According to DFT (PBEsol), the (11-20) surface of Rb2NaIrCl6 (space group P-3m1) (14.0 Å film) has an electron affinity of 3.5 eV.
At the hybrid DFT (HSE06) level, a (100)-oriented surface of tetragonal MgO4S (space group I4_1/amd) (9.9 Å slab) shows an electron affinity of 1.7 eV.
At the vdW-DF3-opt2 level, the (100) surface of PbCd4Te5 (space group Imm2) (6.9 Å film) shows an electron affinity of 4.0 eV.
At the hybrid DFT (HSE06) level, the (100) surface of CsPO2H2 (space group Pnma) (12.7 Å film) shows an electron affinity of 0.6 eV.